According to TASK, carbon substituting for oxygen near the interface of amorphous HfO2 on amorphous InGaZn4O7 (0.2 Å deep in a-HfO2, measured from interface 1) (remark: one site in one model; includes a wider rearrangement of the stack; an unsure charge correction; its depth differs with its charge; the same calculation in HSE06 missed its lab check) has a transition level above valence band of amorphous InGaZn4O7 (+6/+4) of 1.42 eV.
According to HISS, interstitial-type O defect near the boundary of non-crystalline Al2O3 on non-crystalline InGaZn4O7 (depth of 6.4 Å in amorphous InGaZn4O7 from interface 2, 3 In neighbor(s) in charge state 0, 3 In neighbor(s) in charge state -2) (remark: one site in one model; includes a wider rearrangement of the stack; the defect moves or rebonds away from this site; not converged with the cell's size; its depth differs with its charge; the same calculation in HSE06 missed its lab check) has a transition level above valence band of amorphous InGaZn4O7 (0/-2) of 2.40 eV.